First-principles data

Q: What does non-SCC DFTB+LJ (tight binding) give for c-BN(110) (16.7 Å thick film)?
A: The E$_{surf}$ is 1.74 J m⁻².

Task: estimate the DFT (r2SCAN) result for BaZnF$_{4}$(010) (Cmc2$_{1}$, orthorhombic) (14.6 Å thick film).
Answer: E$_{surf}$ 0.35 J m⁻²

Q: What does DFT (r2SCAN) give for TaAl$_{12}$(001) (Im$\bar{3}$, cubic) (3.8 Å thick film) (remark: doubtful: it includes the strain energy of another functional's geometry)?
A: The E$_{surf}$ is 1.26 J m⁻².

Task: estimate the PBEsol+D3 result for ordered In$_{0.5}$Ga$_{0.5}$Sb(11$\bar{2}$0) (P3m1, trigonal) (6.8 Å thick film).
Answer: E$_{surf}$ 0.59 J m⁻²

Q: What does DFT-PBE give for B1 InN(001) (7.0 Å thick film) (remark: doubtful: it includes the strain energy of another functional's geometry)?
A: The E$_{surf}$ is 0.67 J m⁻².

Q: What does DFT (r2SCAN) give for the (001) surface of ruthenarsenite (RuAs) (6.3 Å thick film)?
A: The E$_{surf}$ is 1.53 J m⁻².

Q: What does DFT-PBE give for ordered Sc$_{0.5}$In$_{0.5}$N(100) (C2/m, monoclinic) (4.8 Å thick film) (remark: doubtful: it includes the strain energy of another functional's geometry)?
A: The E$_{surf}$ is 2.08 J m⁻².

Task: estimate the MACE-MPA-0 (machine-learned potential) result for Ni$_{2}$InSb(100) (Pmn2$_{1}$, orthorhombic) (7.6 Å thick film).
Answer: E$_{surf}$ 0.94 J m⁻²

Task: estimate the DFT (LDA) result for the (010) surface of Sr3Ca2O5 (C2/m) (7.0 Å film).
Answer: E$_{surf}$ 1.39 J m⁻²

Q: What does DFT-PBEsol give for the (001) surface of C11b NbSi2 (I4/mmm) (16.3 Å film) (remark: doubtful: it includes the strain energy of another functional's geometry)?
A: The E$_{surf}$ is 2.00 J m⁻².

Task: estimate the DFT-PBEsol result for the (110) surface of rutile GeO2 (P42/mnm) (12.5 Å film).
Answer: E$_{surf}$ 1.01 J m⁻²

Q: What does SevenNet-l3i5 (machine-learned potential) give for TiSiN$_{2}$O(010) (Cc, monoclinic) (8.7 Å thick film)?
A: The E$_{surf}$ is 1.45 J m⁻².

Task: estimate the DFT (LDA) result for Ti$_{2}$Ag(001) (I4/mmm, tetragonal) (6.0 Å thick film).
Answer: E$_{surf}$ 3.01 J m⁻²

Task: estimate the DFT (r2SCAN) result for Ti$_{4}$VCN$_{4}$(001) (Immm, orthorhombic) (7.4 Å thick film) (remark: doubtful: it includes the strain energy of another functional's geometry).
Answer: E$_{surf}$ 3.11 J m⁻²

Q: What does PBE+D3 give for rock-salt LiCl(001) (10.3 Å thick film)?
A: The E$_{surf}$ is 0.37 J m⁻².

Q: What does DFT-PBEsol give for AlCu(100) (C2/m, monoclinic) (11.3 Å thick film)?
A: The E$_{surf}$ is 1.43 J m⁻².

Q: What does SevenNet-0 (machine-learned potential) give for CuZr$_{2}$(001) (I4/mmm, tetragonal) (5.5 Å thick film)?
A: The E$_{surf}$ is 1.83 J m⁻².

Q: What does PET-MAD-S 1.6 (machine-learned potential) give for BiSb(001) (P2/c, monoclinic) (9.6 Å thick film)?
A: The E$_{surf}$ is 0.38 J m⁻².

Q: What does DFT-PBE give for C54 TiSi$_{2}$(010) (Fddd, orthorhombic) (6.1 Å thick film) (remark: doubtful: it includes the strain energy of another functional's geometry)?
A: The E$_{surf}$ is 1.95 J m⁻².

Q: What does DFT (r2SCAN) give for InGaAlSb$_{3}$(010) (Cm, monoclinic) (6.6 Å thick film) (remark: doubtful: it includes the strain energy of another functional's geometry)?
A: The E$_{surf}$ is 0.53 J m⁻².

Q: What does DFT-PBE give for RuNiGe$_{2}$(100) (P2$_{1}$, monoclinic) (14.3 Å thick film)?
A: The E$_{surf}$ is 1.40 J m⁻².

Q: What does DFT-PBEsol give for the (001) surface of orthorhombic LaScO3 (Pnma) (8.5 Å film)?
A: The E$_{surf}$ is 1.23 J m⁻².

Task: estimate the PET-MAD-S 1.6 (machine-learned potential) result for TiHfCN(110) (P4/mmm, tetragonal) (4.5 Å thick film).
Answer: E$_{surf}$ 1.73 J m⁻²

Q: What does DFT (r2SCAN) give for orthorhombic NiGe(100) (Pnma, orthorhombic) (8.1 Å thick film) (remark: doubtful: it includes the strain energy of another functional's geometry)?
A: The E$_{surf}$ is 1.96 J m⁻².

Q: What does PET-OMAD-S+D3(BJ) (machine-learned potential) give for ordered Ga$_{0.5}$Al$_{0.5}$Sb(11$\bar{2}$0) (R3m, rhombohedral) (8.7 Å thick film)?
A: The E$_{surf}$ is 0.81 J m⁻².

Task: estimate the DFT-PBEsol result for delta-WN(11$\bar{2}$0) (10.0 Å thick film).
Answer: E$_{surf}$ 2.07 J m⁻²

Q: What does DFT-PBE give for In$_{4}$GaAs$_{2}$Sb$_{3}$(11$\bar{2}$0) (R3m, rhombohedral) (4.4 Å thick film) (remark: doubtful: it includes the strain energy of another functional's geometry)?
A: The E$_{surf}$ is 0.32 J m⁻².

Task: estimate the optB86b-vdW result for the (100) surface of CeNi2SiGe (I4mm) (4.1 Å film) (remark: doubtful: it includes the strain energy of another functional's geometry).
Answer: E$_{surf}$ 1.72 J m⁻²

Q: What does AM05 give for In$_{2}$GaAs$_{3}$(100) (Imm2, orthorhombic) (8.4 Å thick film) (remark: doubtful: it includes the strain energy of another functional's geometry)?
A: The E$_{surf}$ is 0.52 J m⁻².

Q: What does rigid-ion Morse (force field) give for θ-Al$_{2}$O$_{3}$(100) (C2/m, monoclinic) (22.7 Å thick film)?
A: The E$_{surf}$ is 1.73 J m⁻².
In experiments on Al2O3 (phase not stated), the mean surface energy is 0.9 J/m².

Task: estimate the Stillinger-Weber (force field) result for ordered Cd$_{0.5}$Zn$_{0.5}$S(11$\bar{2}$0) (R3m, rhombohedral) (9.9 Å thick film).
Answer: E$_{surf}$ 1.01 J m⁻²

Q: What does MACE-MPA-0 (machine-learned potential) give for wurtzite MgO(10$\bar{1}$0) (11.4 Å thick film)?
A: The E$_{surf}$ is 1.29 J m⁻².
Measurements on MgO (Fm-3m) find a mean surface energy of 1.2 J/m² (approximate experimental value).